Calculated properties

D023 Al3Hf (101), terminated by a half layer of Al, with Al, Al and Hf beneath
functional: DFT-r2SCAN
work function: 4.5 eV

Ga4CuPtSc2 (001) (Amm2), Sc-terminated, with 2 Ga and Pt beneath
functional: DFT-r2SCAN
work function: 3.6 eV

Cu2EuKTe4 (101) (P4mm), Te-terminated, with Cu beneath
functional: r2SCAN+rVV10
work function: 4.6 eV

Sn3Ca9O2 (0001) (P-3m1), Ca3Sn-terminated, with O, Ca3Sn and O beneath
functional: DFT-r2SCAN
work function: 3.3 eV

La6Sb5Te (131) (C2/m), La6Sb5Te-terminated, with La6Sb5Te beneath
functional: r2SCAN+rVV10
work function: 3.5 eV

Al8Cr4Nd (101) (I4/mmm), NdCr2Al2-terminated, with Al beneath
functional: DFT-r2SCAN
work function: 3.8 eV

PdLaP (0001) (P6_3/mmc), terminated by a half layer of La, with PdP beneath
functional: DFT-r2SCAN
work function: 2.2 eV

Ir3InBa4O12 (20-1) (C2/m), In-terminated, with Ba beneath
functional: DFT-r2SCAN
work function: 4.0 eV

ZnMg5Y6 (001) (Cmmm), terminated by 3 Mg, with 3 Y beneath
functional: DFT-r2SCAN
work function: 3.5 eV

CuNiHfSi2 (001) (I-4m2), NiCu-terminated, with Si beneath
functional: DFT-r2SCAN
work function: 4.7 eV

HfNi2Si2 (I4/mmm), (001) surface, ending in Si over 2 Ni
functional: DFT-r2SCAN
work function: 4.5 eV

In2Zn4Ca3 (20-1) (C2/m), terminated by a half layer of Ca, with Zn beneath
functional: DFT-r2SCAN
work function: 2.8 eV

Ag3La2Ca (100) (P4/mmm), CaLa2-terminated, with 3 Ag beneath
functional: DFT-r2SCAN
work function: 3.0 eV

Sn7Ir5 (110) (I4mm), terminated by a half layer of Sn, with Sn beneath
functional: DFT-r2SCAN
work function: 4.4 eV

arsenopyrite-type RuSbS (100), S-terminated, with Ru beneath
functional: DFT-r2SCAN
work function: 4.9 eV

V6C2N (10-10) (P-31m), terminated by a half layer of V2N, with V2C beneath
functional: DFT-r2SCAN
work function: 3.4 eV